DFT results

According to LDA, Mg,Mo-codoped polar orthorhombic HfO₂ (Pca2₁) with 6.25% Mg and 6.25% Mo on the cation sites (zero stress, single Hf₂₈Mg₂Mo₂O₆₄ SQS, single domain, axis 1 ∥ long axis, axis 3 ∥ P (fluorite reference)) (remark: not checked against measurements) has a 33 component of the piezoelectric strain tensor d of -2.6 pm/V, a 31 component of the piezoelectric strain tensor d of -3.1 pm/V, a 32 component of the piezoelectric strain tensor d of -1.6 pm/V, a 15 component of the piezoelectric strain tensor d of -2.6 pm/V, a 24 component of the piezoelectric strain tensor d of 8.6 pm/V and a film piezoelectric modulus d33,f under substrate clamping, along c of -4.02 pm/V.
At the r2SCAN level, wurtzite Zn0.67Mg0.33O with Ge on 4.17% of the cation sites and compensating vacancies on 4.17% of the cation sites (stress-free, one quasi-random Zn28Mg16Ge2O48 cell, single domain) (remark: the same calculation in r2SCAN+rVV10 missed its lab check) shows a 33 component of the piezoelectric strain tensor d of 17.6 pm/V, a 31 component of the piezoelectric strain tensor d of -7.2 pm/V, a 15 component of the piezoelectric strain tensor d of -9.9 pm/V and a film piezoelectric modulus d33,f under substrate clamping, along c of 9.52 pm/V.
At the HSE06 level, wurtzite ZnO with Na on 16.7% of the cation sites and In on 16.7% of the cation sites (stress-free, one quasi-random Zn32Na8In8O48 cell, single domain) (remark: the same calculation in r2SCAN+rVV10 missed its lab check) shows a 33 component of the piezoelectric strain tensor d of 18.7 pm/V, a 31 component of the piezoelectric strain tensor d of -8.0 pm/V, a 15 component of the piezoelectric strain tensor d of -11.5 pm/V and a film piezoelectric modulus d33,f under substrate clamping, along c of 9.53 pm/V.
According to HSE06, polar Pca2₁ HfO₂ with cation-site Y and anion-site H fractions of 6.25% and 3.12% respectively (zero stress, single Hf₃₀Y₂O₆₂H₂ SQS, single domain, axis 1 ∥ long axis, axis 3 ∥ P (fluorite reference)) (remark: not checked against measurements) has a 33 component of the piezoelectric strain tensor d of -1.6 pm/V, a 31 component of the piezoelectric strain tensor d of -3.6 pm/V, a 32 component of the piezoelectric strain tensor d of -1.6 pm/V, a 15 component of the piezoelectric strain tensor d of -3.2 pm/V, a 24 component of the piezoelectric strain tensor d of 5.2 pm/V and a film piezoelectric modulus d33,f under substrate clamping, along c of -3.03 pm/V.
According to LDA, Sr,W-codoped polar orthorhombic ZrO₂ (Pca2₁) with 6.25% Sr and 6.25% W on the cation sites (zero stress, single Zr₂₈Sr₂W₂O₆₄ SQS, single domain, axis 1 ∥ long axis, axis 3 ∥ P (fluorite reference)) (remark: not checked against measurements; uncertain, as one strain is very soft) has a 33 component of the piezoelectric strain tensor d of -4.7 pm/V, a 31 component of the piezoelectric strain tensor d of -1.5 pm/V, a 32 component of the piezoelectric strain tensor d of -2.2 pm/V, a 15 component of the piezoelectric strain tensor d of -1.9 pm/V and a 24 component of the piezoelectric strain tensor d of 11.2 pm/V.
At the HSE06 level, polar orthorhombic (Pca21) Hf₀.₂₅Zr₀.₇₅O₂ with Sc on 12.5% of the cation sites and compensating vacancies on 3.12% of the O sites (zero stress, single Zr₂₁Hf₇Sc₄O₆₂ SQS, single domain, axis 1 ∥ long axis, axis 3 ∥ P (fluorite reference)) (remark: not checked against measurements; the polar phase is strongly distorted; functionals disagree widely) shows a 33 component of the piezoelectric strain tensor d of 0.1 pm/V and a film piezoelectric modulus d33,f under substrate clamping, along c of -0.83 pm/V.
According to HSE06, polar o-phase Hf₀.₅Zr₀.₅O₂ (Pca2_1) doped with Mg on 3.12% of cation sites, with 1.56% of the O sites vacant for charge compensation and a further 1.56% vacant uncompensated (zero stress, single Zr₁₆Hf₁₅MgO₆₂ SQS, single domain, axis 1 ∥ long axis, axis 3 ∥ P (fluorite reference)) (remark: not checked against measurements) has a 33 component of the piezoelectric strain tensor d of -1.3 pm/V, a 31 component of the piezoelectric strain tensor d of -2.1 pm/V, a 32 component of the piezoelectric strain tensor d of -1.9 pm/V, a 15 component of the piezoelectric strain tensor d of -0.3 pm/V, a 24 component of the piezoelectric strain tensor d of 11.3 pm/V and a film piezoelectric modulus d33,f under substrate clamping, along c of -2.33 pm/V.
At the HSE06 level, polar orthorhombic (Pca21) Hf0.5Zr0.5O2 with C on 1.56% of the anion sites and compensating vacancies on 1.56% of the O sites (stress-free, one quasi-random Hf16Zr16CO62 cell, single domain, axis 1 the long one and 3 along the polarization as counted from fluorite) (remark: not checked against measurements) shows a 33 component of the piezoelectric strain tensor d of -0.8 pm/V, a 31 component of the piezoelectric strain tensor d of -3.7 pm/V, a 32 component of the piezoelectric strain tensor d of -1.7 pm/V, a 15 component of the piezoelectric strain tensor d of -2.9 pm/V, a 24 component of the piezoelectric strain tensor d of 8.1 pm/V and a film piezoelectric modulus d33,f under substrate clamping, along c of -2.29 pm/V.